Simulation summary

crystal; space group; theory; result
Na3PdGa3O8; R-3m, #166; r²SCAN; volume 11.0 Å³/atom
Sc7Ir2Se2; Imm2, #44; r²SCAN; "plasma frequency 1.39 eV; rms Fermi velocity 1.71 ×10⁵ m/s; resistivity times mean free path 48.4 ×10⁻¹⁶ Ω m²; lowest plasma frequency 0.67 eV; highest plasma frequency 2.08 eV; resistivity times mean free path along best axis 22.8 ×10⁻¹⁶ Ω m²"
SrHfN2; I-42d, #122; r2SCAN shifted to the HSE06 gap; "refractive index at 589 nm (across c) 2.43; refractive index at 589 nm (along c) 2.40"
Mg2Pt4Ga3; Cmce, #64; r²SCAN; "colour CIELAB (L*) 82; colour CIELAB (a*) 2; colour CIELAB (b*) 6; colour CIELAB (C*) 7"